Calculated properties

Ca3PdCu (P21/m) by r²SCAN -> bulk modulus 37 GPa
LuYO3 (Pnma) by r2SCAN+U, at the ground state's structure -> estimated depth of the Ce³⁺ 5d level below the conduction band edge 0.70 eV
Y2GaSi (No. 11), (10-1) surface plane by r2SCAN+rVV10 -> work function 2.57 eV
In2Sn3S7 (No. 11) by the study of doping limits (r2SCAN, against HSE06's band edges) -> n-type doping limit below the CBM 0.60 eV, p-type Fermi-level pinning energy above the valence-band maximum 0.56 eV
Hf4Ru5In (No. 123) by r²SCAN -> heat of formation -0.74 eV/atom
ZrMoN (No. 129), (001) surface plane by the study of adsorption in HSE06+D4 (starting from r2SCAN's structures) -> adsorption energy of hydrogen from HSE06 with the D4 dispersion correction 0.40 eV
rhombohedral Ba2BiSbO6 by r²SCAN -> computed energy gap 2.31 eV
Y4BSe3 (Cmmm) by r²SCAN -> net spin moment 0.00 Bohr magnetons per atom
rutile-type FeO2 by r²SCAN -> bulk modulus 139 GPa
MnP-type NiSi (Pnma) by r²SCAN -> heat of formation -0.47 eV/atom [lab value: formation enthalpy -89.6 kJ/mol, or -0.464 eV/atom (298 K)]
sylvanite AgAuTe4 by r2SCAN+rVV10 -> elastic shear modulus 21 GPa, E 52 GPa
Ru2O5 (No. 15) by r²SCAN -> mean atomic volume 10.6 A^3/atom
BaCd2V2O8 (No. 147), neutral oxygen monovacancy (v_O), under oxygen-rich conditions by r2SCAN+U -> defect formation enthalpy ΔH_f 3.90 eV
CaY2O4 (No. 62), (010) surface plane, against: GaN by HSE06, as a correction to r2SCAN -> HSE06 depth of the valence band maximum below the vacuum level 5.19 eV, depth of the HSE06 conduction band minimum below the vacuum level -0.12 eV
Er2SiBr2 (No. 164) by r2SCAN+rVV10 -> elastic shear modulus 18 GPa, E 45 GPa
Ti3GeO8 (No. 21), indium incorporated on the titanium sublattice (InTi) by the study of a defect in DD-RSH-CAM (with r2SCAN's lattice and size correction) -> donor level below the CBM (DD-RSH-CAM) 3.26 eV, defect acceptor ionization energy E_A − E_V from DD-RSH-CAM 1.99 eV, deepest defect level from the nearest band edge (DD-RSH-CAM) 1.99 eV